First-principles data

Within r2SCAN meta-GGA, CaRuGa$_2$ in Pnma, orthorhombic is found to have a DOS within ~0.4 eV of E$_F$ of 0.472 states/eV per atom.
A Pb substitutional on Sb in half-Heusler ZrRuSb (25% Pb) was studied in r²SCAN+SOC, where its DOS within ~0.4 eV of E$_F$ equals 1.092 states/eV per atom.
Zr substituting for Ti in Ti2Pd2InGa in P-6m2 (1 in 12) was studied in DFT (PBEsol), where its DOS within ~0.4 eV of E$_F$ equals 0.693 states/eV per atom.
A Bi substitutional on Sn in RhSn$_2$ in I4/mcm, tetragonal (1 in 16) was studied in r2SCAN meta-GGA, where its DOS within ~0.4 eV of E$_F$ equals 0.368 states/eV per atom.
Within r²SCAN+D3(BJ), Ta substituting for Hf (site 1 of 2) in Hf2ZrVSe8 in P2/m (1 in 4) is found to have a DOS within ~0.4 eV of E$_F$ of 0.209 states/eV per atom, a near-E$_F$ spin polarization of 73.35 %, a net spin magnetic moment per cell of 3.008 Bohr magnetons and a max. atomic spin moment m$_s$ of 1.758 Bohr magnetons.
A neutral Kr interstitial in Zr2CuAs4 in P-4m2 (28-atom cell) was studied in r2SCAN meta-GGA, where its DOS within ~0.4 eV of E$_F$ equals 0.264 states/eV per atom.
Within r2SCAN meta-GGA, an As substitutional on Si (11-fold site) in Ni$_2$Si (dinickel silicide) in P$\bar{6}$2m, hexagonal (1 in 9) (remark: doubtful: the average over energy may be far from the value at the Fermi level itself, and can even change the other way) is found to have a DOS within ~0.4 eV of E$_F$ of 0.313 states/eV per atom.
Mn$_2$PdN in C2/m, monoclinic was studied in DFT (PBEsol), where its DOS within ~0.4 eV of E$_F$ equals 0.695 states/eV per atom and its max. atomic spin moment m$_s$ equals 2.533 Bohr magnetons.